Calculated properties

With DFT-PBEsol, we obtain for a slab cut parallel to the (100) plane of Ru4Ir4Co (approximately 8 Å thick, indexed in the ordered unit cell, with Cu on the outermost Ir sites) a N(E) within ~0.2 eV of EF of 1.247 states/eV per atom, a spin polarization near EF of -14.46 % and a maximum spin magnetic moment on a single atom of 1.195 μB.